DFT results

Within r²SCAN+rVV10, Fr4RbBr5 (Immm) is found to have a mean Bader basin volume (Fr) of 45.9 Å³, a mean Bader basin volume (Rb) of 31.3 Å³ and a mean Bader basin volume (Br) of 48.6 Å³.